crystal	space group	system	theory	d$_{NN}$(N–Se) at q = +1 [Å]	d$_{NN}$(N–Se) at q = 0 [Å]	d$_{NN}$(N–Ge) at q = -1 [Å]
cristobalite-like GeSe$_2$	I-42d, tetragonal	nitrogen at an interstitial site	r²SCAN+rVV10	1.81	1.81	1.89